Crystal	Symmetry	System	Theory	Remark	Change in net magnetic moment per vacancy [Bohr magnetons]
Cu2CdSnTe2S2	Fmm2	neutral S vacancy	r2SCAN+rVV10	-	0.00
MgCd$_{2}$ZnS$_{4}$	#121	neutral Cd vacancy (V$_\text{Cd}$)	r2SCAN+rVV10	-	0.00
Sr$_{16}$Mn$_{8}$O$_{29}$	#1	neutral Mn vacancy (V$_\text{Mn}$)	r2SCAN+U	-	5
Tb$_{8}$Cu$_{3}$Te$_{16}$	#1	neutral Cu vacancy (V$_\text{Cu}$)	r2SCAN+rVV10	4f moments left out	0.00
CuGePS	R3m	neutral Cu vacancy	DFT (r2SCAN)	-	0.00
MgPt$_{2}$Ga$_{2}$	#164	neutral Ga vacancy (V$_\text{Ga}$)	DFT (r2SCAN)	-	0.00
Sc$_{3}$N$_{2}$	#166	neutral N vacancy (V$_\text{N}$)	DFT (r2SCAN)	-	0.40
AgCd$_{2}$AlSe$_{4}$	#121	neutral Se vacancy (V$_\text{Se}$)	r2SCAN+rVV10	-	0.00
MnCo$_{2}$Ga$_{3}$	#164	neutral Mn vacancy (V$_\text{Mn}$)	DFT (r2SCAN)	-	-5.34
Hf$_{7}$SiO$_{16}$	#1	neutral O vacancy (V$_\text{O}$)	DFT (r2SCAN)	-	0.00
defect chalcopyrite CdAl$_{2}$Te$_{4}$	-	neutral Te vacancy (V$_\text{Te}$)	r2SCAN+rVV10	-	0.00
KV$_{4}$O$_{10}$	#63	neutral O vacancy (Vac$_\text{O}$)	DFT (r2SCAN)	-	0.93
Li2VSiO5	P4/nmm	neutral O vacancy	r2SCAN+U	-	2
Sr$_{5}$Ti$_{2}$N$_{6}$	#2	neutral N vacancy (V$_\text{N}$)	DFT (r2SCAN)	-	1
YWN$_{2}$	#2	neutral W vacancy (V$_\text{W}$)	r2SCAN+rVV10	-	0.00
Bi$_{14}$Mo$_{5}$O$_{36}$	#5	neutral O vacancy (V$_\text{O}$)	DFT (r2SCAN)	-	0.00
α-NaVO$_{3}$	-	neutral vanadium vacancy (Vac$_\text{V}$)	r2SCAN+U	-	1
K$_{3}$NaSn$_{3}$Se$_{8}$	#125	neutral Se vacancy (V$_\text{Se}$)	r2SCAN+rVV10	-	0.00
Bi$_{3}$Sb	#160	neutral Bi vacancy (V$_\text{Bi}$)	r2SCAN+rVV10	-	0.00
NiGe(BO$_{3}$)$_{2}$	#148	neutral Ni vacancy (V$_\text{Ni}$)	r2SCAN+U	-	-4
BiAlS$_{3}$	#40	neutral S vacancy (V$_\text{S}$)	HSE06+D3	-	0.00
Ba$_{9}$Y$_{2}$Si$_{6}$O$_{24}$	#148	neutral O vacancy (V$_\text{O}$)	DFT (r2SCAN)	-	0.00
defect chalcopyrite CdAl$_{2}$Se$_{4}$	-	neutral Al vacancy (V$_\text{Al}$)	DFT (r2SCAN)	-	1
columbite-type ZrTi$_{2}$O$_{6}$	-	neutral O vacancy (V$_\text{O}$)	DFT (r2SCAN)	-	0.00